First-principles data

crystal & symmetry & case & method & remark & result \\
\hline
rhombohedral SiGe7 & R3 & - & HSE06 & - & enthalpy of formation 0.18 eV per atom \\
rhombohedral Cd3HgS4 & R3m & - & r²SCAN & - & wavenumber of the lowest-lying optical phonon at the Brillouin zone centre (negative if imaginary) 23.39 cm-1 \\
CuBi2ReO6 & C2/m & - & GGA-PBEsol & - & wavenumber of the lowest-lying optical phonon at the Brillouin zone centre (negative if imaginary) -50.08 cm-1 \\
Rb3NaH4Po4 & Imm2 & - & LDA & - & volume 29.5 Å^3/atom \\
Mg4IrAuSn2 & P-6m2 & - & PET-OMAD-S (machine-learned potential) & - & C44 26.62 GPa; Poisson's ratio from the Hill-averaged bulk and shear moduli 0.351; longitudinal acoustic velocity (polycrystalline average) 3.910 km/s; polycrystalline shear wave velocity 1.873 km/s; Debye temperature ΘD from the average sound velocity 232.0 K \\
Ca2Zn2SiGe & P-6m2 & - & r²SCAN & - & volume 21.4 Å^3/atom \\
rhombohedral In2Ga3N4Sb & R3m & - & PET-MAD-S 1.6 (machine-learned potential) & - & volume 16.6 Å^3/atom \\
MgZn3Se2Te2 & P3m1 & -3.6% biaxial strain in the (0001) plane, other dimensions held & SevenNet-0 (machine-learned potential) & - & wavenumber of the lowest-lying optical phonon at the Brillouin zone centre (negative if imaginary) 19.91 cm-1 \\
BiSb3Ge2O10 & P1 & - & r²SCAN+D3(BJ) & doubtful: it includes the strain energy of another functional's geometry & formation energy referenced to the Cmc21 phases of Bi2GeO5 and Sb2GeO5 -3.507 meV/atom \\
Ba2RuInO6 & Fm-3m & +1.5% biaxial strain in the (111) plane, other dimensions held & r²SCAN+D3(BJ)-ATM & not the ground state & largest local spin magnetic moment μ_spin 1.772 μB; strain energy 6.955 meV/atom; average in-plane stress (tensile positive) 5.199 GPa \\
orthorhombic Ti2V2C3N & Cmmm & - & HSE12s & - & calculated E_gap 0.00 eV \\
rhombohedral Li2TlPBr6 & R-3 & - & LDA & - & electron effective mass m* 0.53 m₀ \\
monoclinic PtCoSi2 & P2_1 & - & optB88-vdW & - & average DOS within approximately ±0.2 eV of the Fermi level 0.387 states/eV per atom \\
tetragonal HfNi2Si2 & I4/mmm & +1% strain applied along the [001] axis & PET-OMat-S (machine-learned potential) & - & volume 13.5 Å^3/atom \\
orthorhombic BaCa3ZnAg & Imm2 & - & HISS & - & calculated E_gap 0.00 eV \\
BaSrPt2Ga2 & P-3m1 & - & LDA+SOC & - & average DOS within approximately ±0.2 eV of the Fermi level 0.587 states/eV per atom \\